DFT results

When Hf3 O8 Si1 in I-42m is calculated with DD-RSH-CAM, the calculated band gap is 7.5 eV. When Hg4Se3Te in Cm is calculated with DFT-PBEsol (remark: without LO-TO splitting), the highest zone-center phonon is 168 cm-1. We ran DFT-PBEsol on CaB2SiO6 in R-3 (+2% biaxial strain in the (11-20) plane, other dimensions held) and found that its static dielectric constant is 10. We ran DFT-PBEsol on ordered Zn0.5Hg0.5O in C2/c and found that its volume is 13 Å³/atom. We ran PET-MAD-S 1.6 (machine-learned potential) on Mo4 Nb2 W3 in P-3m1 (remark: without LO-TO splitting) and found that its highest zone-center phonon is 220 cm-1. We ran MACE-MPA-0 (machine-learned potential) on Al1 N3 P1 Sb3 in P3m1 (remark: without LO-TO splitting) and found that its highest zone-center phonon is 564 cm-1. We ran DFT-PBEsol on CaZnOSe in P63mc (on the lattice of CaZnOS) (remark: without LO-TO splitting) and found that its highest zone-center phonon is 628 cm-1. We ran r²SCAN+rVV10 on Ge2 Mn1 Se1 Te2 in P3m1 (remark: not the ground state) and found that its volume is 25 Å³/atom. When FeRh2In in P4/mmm (at 12 GPa) is calculated with SCAN, the density of states within about 0.2 eV of the Fermi level is 0.573 states/eV per atom, the mean Fermi velocity is 3.304 10⁵ m/s, the spin polarisation near the Fermi level is -45.74 % and the largest spin moment on one atom is 3.348 μB. When HgMg2SSe2 in P3m1 is calculated with DFT-HSE06, the calculated smallest direct gap is 1.509 eV and the hole mass (harmonic mean over directions) is 0.340 m_e. We ran DFT (LDA) on Ca1 Sn2 in P-3m1 (uniaxially strained by +4.5% along [11-20]) and found that its lowest optical phonon at the zone centre (negative if imaginary) is 137.2 cm⁻¹. We ran DD-RSH-CAM on Be1 Cd4 Se3 Te2 in Imm2 (at 2 GPa) and found that its calculated smallest direct gap is 1.788 eV. When Bi4 Br1 I3 Se4 in Cm is calculated with HSE06+D3(BJ), the volume is 33 Å³/atom. When Co1 Si1 V1 in F-43m (+2.4% (001) biaxial strain) is calculated with DFT (LDA) (remark: without LO-TO splitting), the highest zone-center phonon is 383 cm-1. When Cu5Al in Cmmm (on the lattice of Ni5Al) is calculated with DFT-r2SCAN, the lowest optical phonon at the zone centre (negative if imaginary) is 183.9 cm⁻¹. We ran DFT-PBEsol on ZrPdGeSi in Pmn21 (on the lattice of ZrNiGeSi) and found that its electron-phonon coupling constant λ is 0.338 and its electrons' mean free path at 300 K is 5.956 nm. When Bi2 Mg1 Ni2 Y1 in P-3m1 is calculated with MS0, the formation energy is -0.4 eV/atom. When Al2 Ga1 In1 N4 in R-3m (uniaxial ε_[0001] = -3%, ε⊥ = 0) is calculated with DFT-r2SCAN, the energy relative to the unstrained cell is 16.21 meV/atom and the uniaxial stress, positive in tension is -17.81 GPa. When C2 Cs1 N2 Rb1 in Pmm2 is calculated with r²SCAN+D4 (remark: doubtful: the cell and its end members may not have kept one structure), the energy of mixing from RbCN and CsCN in the Pmmn structure is 9.902 meV/atom. When Mg2SnGeP4 in I-4 is calculated with DFT-PBEsol, the long-wavelength refractive index (mean over directions) is 3.102. We ran DFT-PBEsol on TaMo3 in P4/mmm (remark: without LO-TO splitting) and found that its highest zone-center phonon is 256 cm-1. We ran DFT-PBEsol on C49 HfSi2 in Cmcm (+0.5% (010) biaxial strain) (remark: without LO-TO splitting) and found that its highest zone-center phonon is 438 cm-1. We ran DFT (LDA) on LiScC in F-43m (-2% uniaxial strain along [111]) and found that its volume is 12 Å³/atom. We ran DFT-r2SCAN on Au1 Cu1 Se4 Sn1 Zn1 in I-4 and found that its lowest optical phonon at the zone centre (negative if imaginary) is 14.69 cm⁻¹.